{"formula": "Nb1 Sn1 Ti1", "sg": "P6_3/mmc, hexagonal", "xc": "r²SCAN", "formation energy [eV per atom]": -0.3}
{"formula": "Ag4 Ga4 In1", "sg": "P4_2/nmc, tetragonal", "xc": "r²SCAN", "formation energy [eV per atom]": 0.0}
{"formula": "Ag2 Al2 Cu3", "sg": "C2/m, monoclinic", "xc": "r²SCAN", "formation energy [eV per atom]": -0.1}
{"formula": "Ba2 Sn1 Te4", "sg": "P2_1/m, monoclinic", "xc": "r2SCAN+rVV10", "formation energy [eV per atom]": -1.3}
{"formula": "AgCuP2S6", "sg": "C2/c", "xc": "r²SCAN", "formation energy [eV per atom]": -0.2}
{"formula": "Ca3 Sr1 Zn2", "sg": "P4mm, tetragonal", "xc": "r²SCAN", "formation energy [eV per atom]": -0.2}
{"formula": "In2 Np1 O8 Sb1", "sg": "Cmmm, orthorhombic", "xc": "r²SCAN", "formation energy [eV per atom]": -2.2}
{"formula": "Fe1 O6 Sn1 Sr2", "sg": "Fm-3m, cubic", "xc": "r2SCAN+U", "formation energy [eV per atom]": -2.3}
{"formula": "Ca2 Mo1 N4 Zn1", "sg": "Pmn2_1, orthorhombic", "xc": "r²SCAN", "formation energy [eV per atom]": -0.9}
{"formula": "Sr2CaZn6", "sg": "P6/mmm", "xc": "r²SCAN", "formation energy [eV per atom]": -0.3}
{"formula": "La4Ni3Pt", "sg": "Pmm2", "xc": "r²SCAN", "formation energy [eV per atom]": -0.5}
{"formula": "La4 Pd1 Sn1", "sg": "P2_1/m, monoclinic", "xc": "r²SCAN", "formation energy [eV per atom]": -0.6}